Computed values

We ran optB88-vdW//rev-vdW-DF2 on an adlayer of atomic F on Al/Cu-terminated θ-CuAl₂(101) (supercell area of 1.41 nm²) (remark: not checked against measurements; the surface itself rearranges) and found that its E_form per adsorbate (mean, 6.4 nm⁻², F₂(g) reference) is -4.35 eV.

When CH₃CH(CH₂)CH₃ adlayer on the Al-terminated NiAl (100) facet (supercell area of 1.0 nm²) is calculated with optB88-vdW//rev-vdW-DF2 (remark: not checked against measurements), the E_f per adsorbate at 1.0 nm⁻² (average, referenced to CH₄(g) and H₂(g)) is 1.40 eV, the E_f per adsorbate at 2.0 nm⁻² (average, referenced to CH₄(g) and H₂(g)) is 1.38 eV, the E_f per adsorbate at 3.0 nm⁻² (average, referenced to CH₄(g) and H₂(g)) is 1.35 eV, the E_f per adsorbate at 4.0 nm⁻² (average, referenced to CH₄(g) and H₂(g)) is 1.37 eV and the E_f per adsorbate at 5.0 nm⁻² (average, referenced to CH₄(g) and H₂(g)) is 1.72 eV.